formula, space group, case, method, remark, result
NiCu, P-6m2, -, DFT-r2SCAN, -, density of states within about 0.4 eV of the Fermi level 0.990 states/eV per atom; spin polarisation near the Fermi level -38.33 %
ZnSiS3, -, 2D sheet, PBE+D3(BJ), -, density of states within about 0.4 eV of the Fermi level 0.237 states/eV per atom
Ti5NbN6, P-3m1, -, DFT-PBEsol, -, density of states within about 0.4 eV of the Fermi level 0.416 states/eV per atom
TaNbMo2Al12, Pmmm, "V substituting for Mo, 1 in 4", DFT-r2SCAN, "doubtful: the cells may differ in a second way, such as a distortion that only some of them made, so their differences needn't come from the stated change", density of states within about 0.4 eV of the Fermi level 0.301 states/eV per atom
RuIr, P-6m2, "neutral Ru vacancy, 36-atom cell", DFT-PBE, -, density of states within about 0.4 eV of the Fermi level 0.914 states/eV per atom
Be12Ti, C2/m, -, DFT-PBE, -, density of states within about 0.4 eV of the Fermi level 0.212 states/eV per atom
Ag4PdCuSn2, Pm, "Zn_Pd center, 1 of 4 replaced", DFT-r2SCAN, -, density of states within about 0.4 eV of the Fermi level 0.277 states/eV per atom
Ge5SiC2, P3m1, -, GFN1-xTB (tight binding), -, density of states within about 0.4 eV of the Fermi level 0.107 states/eV per atom
MgSnAs2, R3m, -, LAK, doubtful, density of states within about 0.4 eV of the Fermi level 0.037 states/eV per atom
Si5C3Ge2, R3m, "B_C center (site 3 of 3), x_B = 8.33%", vdW-DF2, -, density of states within about 0.4 eV of the Fermi level 0.196 states/eV per atom
Pb2Ge2S3Te3, Cm, -, DFT-PBEsol, -, density of states within about 0.4 eV of the Fermi level 0.432 states/eV per atom
LaAg2, Fd-3m, -, DFT-PBEsol, -, density of states within about 0.4 eV of the Fermi level 0.994 states/eV per atom
Ti2CoNiSi2, Pmn21, -, DFT-r2SCAN, "doubtful: the average over energy may be far from the value at the Fermi level itself, and can even change the other way", density of states within about 0.4 eV of the Fermi level 0.649 states/eV per atom
Sr4Bi3, I-43d, -, DFT (LDA), doubtful, density of states within about 0.4 eV of the Fermi level 0.525 states/eV per atom
NaLiAu2Ge2, Imm2, -, DFT-PBEsol, -, density of states within about 0.4 eV of the Fermi level 0.267 states/eV per atom
β1-Cu3Al, -, -, DFT-PBEsol, -, density of states within about 0.4 eV of the Fermi level 0.279 states/eV per atom